{"compound": "rhombohedral HgWF6 (mercury tungsten fluoride)", "space_group": "R-3", "system": "spin-unpolarized", "method": "r2SCAN+rVV10", "calculated minimum direct band gap [eV]": 1.07}
{"compound": "monoclinic Cl3 Mo1 Se1", "space_group": "C2/m", "method": "HSE06", "calculated minimum direct band gap [eV]": 1.82}
{"compound": "monoclinic Cd2 O7 P2", "space_group": "C2/m", "method": "r²SCAN", "calculated minimum direct band gap [eV]": 4.30}
{"compound": "monoclinic B2 Be1 Li2 O5", "space_group": "C2", "method": "HSE06", "calculated minimum direct band gap [eV]": 9.17, "mass density [g/cc]": 2.94}